First-principles data

Compound; Space group; Case; Functional; Hole effective mass (harmonic mean over directions) [m_e]
ordered Cd0.5Zn0.5Se; P-4m2; +2% biaxial strain in the (001) plane; LDA; 0.140